{"compound": "gallium monoarsenide", "system": "pair made of N on the As site and a Ga-site vacancy, charge -1, spin 1, about Cs symmetry, nucleus: As with 4 Ga at 2.45 to 2.49 Å, 4.09 Å from the atom with the most spin, mean of 2 alike", "method": "DD-PBE0 on HSE06 geometries", "⁷⁵As nuclear quadrupole coupling constant [MHz]": 12.6, "integrated spin magnetization in the atom's Voronoi volume [electrons]": 0.041}